First-principles data

Q: What does r²SCAN+D3(BJ) give for In3Al2As4Sb in R3m?
A: The m<sub>e</sub>* is 0.05 m_e.

Task: estimate the DFT (r2SCAN) result for Sr4SeTe3 in Cmmm (remark: doubtful).
Answer: m<sub>e</sub>* 0.36 m_e